Simulation summary

Q: What does WC give for 1T-palladium diselenide [#164] (uniaxial strain ∥ [0001]: -1.2%)?
A: The near-Fermi-level density of states (DOS, window half-width ≈ 0.2 eV) is 0.412 states/eV per atom and the average band velocity magnitude at EF is 5.208 10⁵ m/s.

Q: What does rVV10 give for SnMoS2Se2 [Pm] (at 2 GPa)?
A: The near-Fermi-level density of states (DOS, window half-width ≈ 0.2 eV) is 0.348 states/eV per atom.

Task: estimate the r2SCAN result for La₄Ru₄AlGa [#5] ((100) in-plane biaxial strain of -2.4%).
Answer: near-Fermi-level density of states (DOS, window half-width ≈ 0.2 eV) 0.520 states/eV per atom, elastic strain energy 7.203 meV per atom and average in-plane stress (σxx + σyy)/2 (tensile > 0) -1.933 GPa

Q: What does v2-sregTM give for K₂N₂Cl [#12] (uniaxial strain ∥ [100]: +1.5%)?
A: The near-Fermi-level density of states (DOS, window half-width ≈ 0.2 eV) is 0.533 states/eV per atom.

Q: What does OFR2 give for RuIrO₄ [#65] (uniaxial strain ∥ [010]: +1%)?
A: The near-Fermi-level density of states (DOS, window half-width ≈ 0.2 eV) is 0.462 states/eV per atom, the elastic strain energy is 1.314 meV per atom and the uniaxial stress σ (positive in tension) is 4.288 GPa.

Q: What does LDA give for ZrPd₆Bi [#123] (remark: doubtful)?
A: The near-Fermi-level density of states (DOS, window half-width ≈ 0.2 eV) is 0.451 states/eV per atom.

Task: estimate the OFR2 result for Pd₇In [#139].
Answer: near-Fermi-level density of states (DOS, window half-width ≈ 0.2 eV) 1.246 states/eV per atom

Q: What does HSE06 give for ditantalum silicide [#140]?
A: The near-Fermi-level density of states (DOS, window half-width ≈ 0.2 eV) is 0.384 states/eV per atom.

Q: What does PBEsol give for Y₃Ru₂In [#123] (uniaxial strain ∥ [100]: +1%)?
A: The near-Fermi-level density of states (DOS, window half-width ≈ 0.2 eV) is 0.534 states/eV per atom, the elastic strain energy is 0.727 meV per atom and the uniaxial stress σ (positive in tension) is 1.114 GPa.

Task: estimate the r2SCAN+rVV10 result for IrPbTe₄ [#10].
Answer: near-Fermi-level density of states (DOS, window half-width ≈ 0.2 eV) 0.418 states/eV per atom, arithmetic mean of the Voigt and Reuss shear moduli 29.23 GPa, polycrystalline Young's modulus (Hill) 75.06 GPa, ν (Hill average) 0.284, polycrystalline P-wave velocity 3.269 km s⁻¹ and transverse wave speed cT in a polycrystalline solid 1.796 km s⁻¹

Task: estimate the PBEsol result for Mg₄PtRh [#65].
Answer: near-Fermi-level density of states (DOS, window half-width ≈ 0.2 eV) 0.300 states/eV per atom

Q: What does r2SCAN give for Y₃ScGa₄ [#229]?
A: The near-Fermi-level density of states (DOS, window half-width ≈ 0.2 eV) is 0.399 states/eV per atom.

Q: What does PBEsol give for Ni₈Al [#139] (with the lattice vectors of Cr₈Al)?
A: The near-Fermi-level density of states (DOS, window half-width ≈ 0.2 eV) is 1.633 states/eV per atom, the DOS spin polarization near EF is -31.91 % and the highest spin magnetic moment among all atomic sites is 0.282 μ_B.

Task: estimate the WC result for TiVN₂ [#12] (uniaxial strain ∥ [001]: +1.5%).
Answer: near-Fermi-level density of states (DOS, window half-width ≈ 0.2 eV) 0.371 states/eV per atom, elastic strain energy 2.547 meV per atom and uniaxial stress σ (positive in tension) 6.075 GPa

Task: estimate the WC result for Li₄Zn₃ [#166] (initial space group C2/m).
Answer: near-Fermi-level density of states (DOS, window half-width ≈ 0.2 eV) 0.321 states/eV per atom and total-energy difference E − E_I4/mmm -63.27 meV per atom

Task: estimate the HSE06 result for Ca₂NbO₄ [#139].
Answer: near-Fermi-level density of states (DOS, window half-width ≈ 0.2 eV) 0.303 states/eV per atom

Task: estimate the HSE06 result for PuOs₂Sn₂ [#139] (remark: doubtful: it relaxed to a cell whose proportions differ from the given one's by over 8%).
Answer: near-Fermi-level density of states (DOS, window half-width ≈ 0.2 eV) 0.428 states/eV per atom, DOS spin polarization near EF 7.67 % and highest spin magnetic moment among all atomic sites 5.097 μ_B

Task: estimate the HSE06 result for CuTi₄Al₅ [#123].
Answer: near-Fermi-level density of states (DOS, window half-width ≈ 0.2 eV) 0.484 states/eV per atom

Q: What does LDA give for CrIr₃ [#221] (+1.5% axial strain along [111] at fixed cross-section)?
A: The near-Fermi-level density of states (DOS, window half-width ≈ 0.2 eV) is 0.746 states/eV per atom, the average band velocity magnitude at EF is 5.548 10⁵ m/s, the DOS spin polarization near EF is 35.48 %, the highest spin magnetic moment among all atomic sites is 1.371 μ_B, the elastic strain energy is 6.877 meV per atom and the uniaxial stress σ (positive in tension) is 10.92 GPa.

Q: What does optB86b-vdW give for ordered TiIn₀.₈Ga₀.₂ [#123]?
A: The near-Fermi-level density of states (DOS, window half-width ≈ 0.2 eV) is 0.847 states/eV per atom.

Task: estimate the v2-sregTM result for FeAuSb₄ [#10] ((001) in-plane biaxial strain of -3%).
Answer: near-Fermi-level density of states (DOS, window half-width ≈ 0.2 eV) 0.387 states/eV per atom

Task: estimate the MVS result for AsSe [P63/mmc] (at 4.5 GPa) (remark: doubtful).
Answer: near-Fermi-level density of states (DOS, window half-width ≈ 0.2 eV) 0.433 states/eV per atom

Q: What does BLYP give for Pd₄Ag₃Al [#139] (with the lattice vectors of Pd₄Zn₃Al)?
A: The near-Fermi-level density of states (DOS, window half-width ≈ 0.2 eV) is 0.233 states/eV per atom.

Q: What does r2SCAN give for VZnCd2Pb3 [C2/m] (on the lattice of VZnCd2Ga3)?
A: The near-Fermi-level density of states (DOS, window half-width ≈ 0.2 eV) is 0.519 states/eV per atom, the DOS spin polarization near EF is 39.86 % and the highest spin magnetic moment among all atomic sites is 1.948 μ_B.